Calculated properties

YMg3Cu8 [R3m] by DFT (r2SCAN) -> shortest Cu–Cu distance 2.48 Å, first-neighbor distance r(Mg–Cu) 2.83 Å, first-neighbor distance r(Y–Cu) 2.93 Å
SrAg2GeSe4 [Pmn21] by r2SCAN+rVV10 -> first-neighbor distance r(Ge–Se) 2.34 Å, first-neighbor distance r(Ag–Se) 2.62 Å, first-neighbor distance r(Sr–Se) 3.04 Å
ZrNbBi [I4/mmm] by DFT (r2SCAN) -> shortest Nb–Nb distance 3.00 Å, first-neighbor distance r(Zr–Bi) 3.00 Å
Ta6V5Ru [Immm] by DFT (r2SCAN) -> first-neighbor distance r(Ta–V) 2.72 Å, first-neighbor distance r(Ta–Ru) 2.73 Å
RhPd3Pt4 [Immm] by DFT (r2SCAN) -> first-neighbor distance r(Rh–Pt) 2.68 Å, shortest Pd–Pd distance 2.72 Å, shortest Pt–Pt distance 2.72 Å, first-neighbor distance r(Rh–Pd) 2.72 Å
Mg3Ag4In [R-3m] by DFT (r2SCAN) -> first-neighbor distance r(Mg–Ag) 2.84 Å, first-neighbor distance r(Ag–In) 2.89 Å
Pb2ZnF6 [P42/ncm] by DFT (r2SCAN) -> first-neighbor distance r(Zn–F) 1.99 Å, first-neighbor distance r(Pb–F) 2.49 Å
Y2N [R-3m] by r2SCAN+rVV10 -> first-neighbor distance r(Y–N) 2.42 Å
Mg2Zn2In3 [Cmmm] by DFT (r2SCAN) -> shortest Zn–Zn distance 2.50 Å, first-neighbor distance r(Zn–In) 2.67 Å, first-neighbor distance r(Mg–Zn) 2.82 Å, shortest In–In distance 3.02 Å
C2H2N10Rb2 [P21/c] by r2SCAN+rVV10 -> first-neighbor distance r(N–H) 1.02 Å, shortest N–N distance 1.30 Å, first-neighbor distance r(C–N) 1.33 Å, first-neighbor distance r(Rb–N) 2.95 Å
LaScO2S [P4mm] by DFT (r2SCAN) -> first-neighbor distance r(Sc–O) 2.08 Å, first-neighbor distance r(La–O) 2.43 Å, first-neighbor distance r(Sc–S) 2.50 Å
C14H12N2NiO4 [P2_1/c] by r2SCAN+rVV10 -> first-neighbor distance r(H–O) 0.99 Å, first-neighbor distance r(H–C) 1.08 Å, first-neighbor distance r(N–C) 1.29 Å, first-neighbor distance r(C–O) 1.31 Å, shortest C–C distance 1.38 Å, first-neighbor distance r(Ni–O) 1.83 Å
Sr2Pd4Zn3Ga [P-4m2] by DFT (r2SCAN) -> first-neighbor distance r(Pd–Ga) 2.54 Å, first-neighbor distance r(Pd–Zn) 2.54 Å, first-neighbor distance r(Sr–Zn) 3.30 Å
Ir4PdAl5 [P4/mmm] by DFT (r2SCAN) -> first-neighbor distance r(Ir–Al) 2.58 Å, first-neighbor distance r(Pd–Al) 2.66 Å
Y3HfBi5 [P6_3/mcm] by r2SCAN+rVV10 -> first-neighbor distance r(Hf–Bi) 3.00 Å, shortest Bi–Bi distance 3.18 Å, first-neighbor distance r(Y–Bi) 3.21 Å
Sr3CaFe4O12 [Amm2] by r2SCAN+U -> first-neighbor distance r(Fe–O) 1.91 Å, first-neighbor distance r(Ca–O) 2.51 Å, first-neighbor distance r(Sr–O) 2.60 Å
LiEuP3O9 [P-1] by DFT (r2SCAN) -> first-neighbor distance r(P–O) 1.49 Å, first-neighbor distance r(Li–O) 1.96 Å, first-neighbor distance r(Eu–O) 2.48 Å
Ta2CoB2 [Immm] by DFT (r2SCAN) -> shortest B–B distance 1.89 Å, first-neighbor distance r(Co–B) 2.13 Å, first-neighbor distance r(Ta–B) 2.40 Å
ScRu3B4 [Cmcm] by DFT (r2SCAN) -> shortest B–B distance 2.00 Å, first-neighbor distance r(Ru–B) 2.18 Å, first-neighbor distance r(Sc–B) 2.60 Å
La5Ag4Au [P4/mmm] by DFT (r2SCAN) -> first-neighbor distance r(La–Au) 3.25 Å, first-neighbor distance r(La–Ag) 3.28 Å
CeCu6O8Cl [Fm-3m] by DFT (r2SCAN) -> first-neighbor distance r(Cu–O) 1.92 Å, first-neighbor distance r(Ce–O) 2.32 Å, first-neighbor distance r(Cu–Cl) 3.28 Å
CuFe2S4 [R3m] by DFT (r2SCAN) -> first-neighbor distance r(Cu–S) 2.22 Å, first-neighbor distance r(Fe–S) 2.26 Å
LiPb2SbTe4 [P2/m] by r2SCAN+rVV10 -> first-neighbor distance r(Li–Te) 3.00 Å, first-neighbor distance r(Sb–Te) 3.06 Å, first-neighbor distance r(Pb–Te) 3.19 Å
Sc2MnZn16 [R3m] by DFT (r2SCAN) -> shortest Zn–Zn distance 2.49 Å, first-neighbor distance r(Mn–Zn) 2.62 Å, first-neighbor distance r(Sc–Zn) 2.94 Å